First-principles data

Within r2SCAN+rVV10, the reaction BH3(g) → BH2* + H* (dissociative adsorption) at two neighbouring rebonded atoms at a step's foot (bare Si and bare Si) on Si(001)-(2×1):H surface with SB steps of the rebonded type, bare only at the reaction site (4.73 nm² surface cell) (remark: not checked against measurements) is found to have an energy change on going from the separated reactants to the product of -2.42 eV. Within r2SCAN+rVV10//rev-vdW-DF2, cleavage of hydrogen from surface-bound SiHCH₃, with SiCH₃ and H both staying adsorbed, on C54-TiSi₂(111) terminated by silicon (remark: not checked against measurements) is found to have a reaction energy for separately adsorbed reactants and products of -0.02 eV. Within optB88-vdW//rev-vdW-DF2, the reaction MoBr2* → MoBr* + Br* on Mo(110) precovered with 23.2 B per nm² (1.12 nm² cell) (remark: this method puts whole depositions too far uphill) is found to have a reaction energy for separately adsorbed reactants and products of -0.40 eV. the reaction Al(C2H5)2(Cp)* → Al(C2H5)2* + (Cp)* on Al-terminated RuAl(100) was studied in RPBE//rev-vdW-DF2 (remark: this method puts whole depositions too far uphill), where its reaction energy for separately adsorbed reactants and products equals -0.15 eV. the reaction SiClCH3* → SiCH3* + Cl* on Si-terminated ZrSi2(021) (axes c < a < b) was studied in RPBE//rev-vdW-DF2 (remark: not checked against measurements), where its reaction energy for separately adsorbed reactants and products equals -0.66 eV. Within rev-vdW-DF2 on r2SCAN+rVV10 geometries, the reaction Si-CH3 + NH3 → Si-NH2 + CH4 of one molecule with one Si-CH3 bond in organosilicate glass (SiCOH) with CH3/Si = 1 (Si$_{22}$C$_{22}$O$_{33}$H$_{66}$ model) (min. found across such bonds) (remark: the same calculation in r2SCAN+rVV10 missed its lab check on reaction energies; the glass is a bond-switching model) is found to have an energy of reaction (referenced to the free gas and pristine glass, with the byproduct desorbed to the gas phase, negative when favorable) of -0.74 eV. The reaction O-H* + Ru(dmpd)2 → O-Ru(dmpd)* + Hdmpd (Ru(dmpd)2 = bis(2,4-dimethylpentadienyl)ruthenium) at a full inhibitor layer of acetic acid (bound by AcOH + OH* → C2H3O2* + H2O; 3.4 per nm²), less one molecule per cell, on amorphous SiO$_2$ surface bearing 4.1 OH groups per nm² (1.45 nm² supercell) was studied in rev-vdW-DF2//r2SCAN+rVV10 (remark: not checked against measurements; one patch of a glass that a learned potential made; the separated products may be too high; the slab has a lower form), where its reaction energy to the fully separated products, referenced to the separated reactants equals 0.72 eV. the reaction COH* → CO* + H* on Ir(211) was studied in RPBE//rev-vdW-DF2 (remark: not checked against measurements), where its reaction energy for separately adsorbed reactants and products equals -1.26 eV. CH$_3$OH(a) → CH$_2$OH(a) + H(a) on the Ru(10$\bar{1}$1) facet was studied in r2SCAN+rVV10//rev-vdW-DF2 (remark: not checked against measurements), where its reaction energy for separately adsorbed reactants and products equals -0.60 eV. Within rev-vdW-DF2//r2SCAN+rVV10, the reaction [C4H9O3P]H* + MoO2Cl2 → [C4H9O3P]MoOCl2(OH)* at a full inhibitor layer of butylphosphonic acid (bound by BuPO3H2 + OH* → PC4H10O3* + H2O; 5.4 per nm²) on amorphous Al$_2$O$_3$ surface bearing 7.2 OH groups per nm² (1.11 nm² supercell) (remark: not checked against measurements; one patch of a glass that a learned potential made; the reference layer relaxed to a lower form; the slab has a lower form) is found to have an energy of the adsorbed products relative to the separated reactants of 0.13 eV. Within RPBE//rev-vdW-DF2, cleavage of fluorine from surface-bound SiFI₂, with SiI₂ and F both staying adsorbed, on tetragonal MoSi₂(112) terminated by silicon (remark: not checked against measurements; a pose with a barely broken bond is lower) is found to have a reaction energy for separately adsorbed reactants and products of -0.35 eV. Within RPBE//rev-vdW-DF2, the reaction Co(cyclo[CCHCHCHCH])(Cp)* → Co(Cp)* + cyclo[CCHCHCHCH]* on Co(0001) (remark: this method puts whole depositions too far uphill) is found to have a reaction energy for separately adsorbed reactants and products of 0.47 eV. Within optB88-vdW//rev-vdW-DF2, the reaction COH* → OH* + C* on W(110) (remark: not checked against measurements) is found to have a reaction energy for separately adsorbed reactants and products of -1.24 eV. Within rev-vdW-DF2, the reaction Al(N(CH3)2)2I* → Al(N(CH3)2)I* + N(CH3)2* on Al-terminated θ-CuAl2(001) (remark: this method puts whole depositions too far uphill) is found to have a reaction energy for separately adsorbed reactants and products of 0.22 eV. Within r2SCAN+rVV10//rev-vdW-DF2, AlHI* → AlH* + I* on Al/Ni-terminated NiAl(110) (remark: this method puts whole depositions too far uphill) is found to have a reaction energy for separately adsorbed reactants and products of 0.02 eV. The etch step (*N)Si(OH)3 + H2O(g) → *NH + Si(OH)4(g) (H2O breaking the last Si-N back bond; once the site has reacted with 2 H2O) on non-crystalline Si$_3$N$_4$ with surface concentrations [NH$_2$] = 4.3 nm⁻² and [NH] = 4.3 nm⁻² (at the silicon atom originally bound to oxygen at 1.62, 1.64 and 1.64 Å and to nitrogen at 1.75 Å, with the 1.75 Å bond being cleaved, 1.16 nm² slab model) was studied in rev-vdW-DF2//r2SCAN+rVV10 (remark: not checked against measurements; its edge-sharing tetrahedra may be unusually reactive; one patch of a glass that a learned potential made; one site of one small amorphous model; the surface is metastable, as it has a lower form), where its E$_{rxn}$ (non-interacting products minus non-interacting reactants) equals 0.07 eV, its reaction energy ΔE$_r$ (free reactants to adsorbed products, desorption excluded) equals -1.04 eV and its desorption energy of the gas-phase product equals 1.11 eV. Within RPBE//rev-vdW-DF2, the surface step CH$_2$C* + O* → CHC* + OH* on the (111) face of rhodium (remark: not checked against measurements) is found to have a reaction energy for separately adsorbed reactants and products of 0.79 eV. Within rev-vdW-DF2 on r2SCAN+rVV10 geometries, the reaction Si-H + H2O → Si-OH + H2 of one molecule with one Si-H bond in hydrogenated amorphous silicon nitride (SiN:H) with 20% H (modelled as Si44N62H26) (at one 1.47 Å bond picked as typical, with the attacked Si bonded to 1 H and 3 N, and the leaving H to 1 Si) (remark: the same calculation in r2SCAN+rVV10 missed its lab check on reaction energies; the glass is a bond-switching model) is found to have an energy of reaction (referenced to the free gas and pristine glass, with the byproduct desorbed to the gas phase, negative when favorable) of -1.02 eV. Within r2SCAN+rVV10//rev-vdW-DF2, the reaction CHC(CF3)O* → CHC(CF2)O* + F* on Cu(111) (remark: not checked against measurements) is found to have a reaction energy for separately adsorbed reactants and products of 0.68 eV. the reaction SiOCH3* → CH3O* + Si* on Si-terminated HfSi(210) (axes b < c < a) was studied in rev-vdW-DF2 (remark: not checked against measurements), where its reaction energy for separately adsorbed reactants and products equals -0.24 eV. cyclo[CH$_2$CHCHCHCHCHCHCH]* → cyclo[CCH$_2$CHCHCHCHCHCH]* + H* on Si-terminated PtSi(011) (b < a < c) was studied in optB88-vdW//rev-vdW-DF2 (remark: not checked against measurements), where its reaction energy for separately adsorbed reactants and products equals -0.32 eV. The reaction Si-C + H2 → Si-H + H-C of one molecule with one Si-C bond in amorphous Si$_{42}$C$_{10}$O$_{64}$ cell representing H-free SiOC with 9 at.% C (one typical bond, r(Si–C) = 1.92 Å, CN(attacked Si) = 2 O + 2 C, CN(leaving C) = 4 Si, θ at C = 100°, 110°, 113° relative to the bond) was studied in PBE0-D3(BJ) on r2SCAN+rVV10 geometries (remark: the same calculation in r2SCAN+rVV10 missed its lab check on reaction energies; the glass is a bond-switching model), where its overall reaction energy from the free gas molecule and guest-free glass to the product (negative if downhill) equals 1.10 eV. Within r2SCAN+rVV10//rev-vdW-DF2, *SiBrCl → *SiCl + *Br on Mo$_3$Si(110) (Si-terminated) (remark: not checked against measurements) is found to have a reaction energy for separately adsorbed reactants and products of -0.10 eV. Within rev-vdW-DF2, decomposition of surface-bound SiCl$_3$ to SiCl$_2$* and Cl* on Ru/Si-terminated CsCl-type RuSi (110) (remark: not checked against measurements) is found to have a reaction energy for separately adsorbed reactants and products of 0.38 eV. The reaction Hthd → thd* + H* (by O-H scission, with the H going to the surface's N; Hthd = 2,2,6,6-tetramethyl-3,5-heptanedione (enol)) on bare TiN(100) (1.78 nm² cell) was studied in optB88-vdW//r2SCAN+rVV10 (remark: not checked against measurements), where its energy of the adsorbed products relative to the separated reactants equals -1.94 eV. Within ωB97M-V//r2SCAN+rVV10, the reaction SiH2(g) + H* → SiH3* (insertion in a surface bond) at a surface Si atom on H-passivated Si$_{0.5}$Ge$_{0.5}$(001)-(2×1) strained to the Si lattice constant (−2.0%) (2.36 nm² surface cell) (remark: not checked against measurements; a structure isn't fully relaxed; one random arrangement of the alloy) is found to have an energy change on going from the separated reactants to the product of -2.68 eV. Within RPBE//rev-vdW-DF2, the reaction of adsorbed NH$_3$ with adsorbed Cl to form adsorbed NH$_2$ and adsorbed HCl on the Si-terminated (111) facet of NiSi$_2$ (remark: not checked against measurements) is found to have a reaction energy for separately adsorbed reactants and products of 0.97 eV. Ta(CH$_3$O)$_3$(NH$_3$)* → Ta(CH$_3$O)$_3$* + NH$_3$* on TaN(10$\bar{1}$1) (ε phase, N-term.) was studied in optB88-vdW//rev-vdW-DF2 (remark: this method puts whole depositions too far uphill), where its reaction energy for separately adsorbed reactants and products equals -0.74 eV. Within rev-vdW-DF2, the reaction COOH* → CO2* + H* on Ni-terminated δ-Ni2Si(100) (axes b < a < c) (remark: not checked against measurements) is found to have a reaction energy for separately adsorbed reactants and products of 0.06 eV. Within optB88-vdW//r2SCAN+rVV10, the reaction O-H* + SiMe3(NMe2) → O-SiMe3* + HNMe2 (SiMe3(NMe2) = (dimethylamino)trimethylsilane) on native oxide of Co metal (wurtzite CoO(0001) model, 5.7 bridging OH groups per nm²) (1.40 nm² supercell) (remark: not checked against measurements; this method nearly closes the oxide's gap) is found to have an energy of the adsorbed products relative to the separated reactants of -1.28 eV, a reaction energy to the fully separated products, referenced to the separated reactants of -0.82 eV and a product desorption energy of 0.46 eV. Within r2SCAN+rVV10, the reaction Si(nPr)(OMe)3 → Si(nPr)(OMe)2* + OMe* (Si(nPr)(OMe)3 = trimethoxy(propyl)silane) on amorphous Ta2O5 with 4.7 OH per nm² (1.27 nm² cell) (remark: not checked against measurements; one patch of a glass that a learned potential made; the slab has a lower form) is found to have a reaction energy from the separated reactants to the adsorbed products, with the surface annealed of -1.55 eV. Within optB88-vdW//rev-vdW-DF2, the reaction Ti(N(CH3)2)2Cl* + AlH(CH3)2Cl* → Ti(N(CH3)2)2(CH3)Cl* + AlH(CH3)Cl* on Al-terminated γ-TiAl(110) (remark: this method puts whole depositions too far uphill; a bond is so stretched that an adsorbate may be little more than its pieces) is found to have a reaction energy for separately adsorbed reactants and products of -0.06 eV.